Compound	Symmetry	System	Functional	Result
monoclinic ThCBr	#12	-	r²SCAN+rVV10	volume 24 Å3/atom
tetragonal Ag4BaTe3	#123	element: Ba	PBEsol, harmonic	lowest non-acoustic phonon frequency at Γ using the PBEsol functional (negative values denote imaginary modes) 23 cm⁻¹; highest zone-centre vibrational frequency in PBEsol neglecting LO–TO splitting 139 cm⁻¹; lowest cell-doubling zone-boundary phonon frequency from PBEsol (imaginary frequencies given as negative) -11 cm⁻¹; most negative phonon frequency (PBEsol, 0 if no imaginary modes) -11 cm⁻¹; upper edge of the PBEsol phonon spectrum 143 cm⁻¹